- cubic LiAgO in F-43m: SevenNet-0 (machine-learned potential) (remark: without LO-TO splitting) top zone-centre optical mode 267 cm⁻¹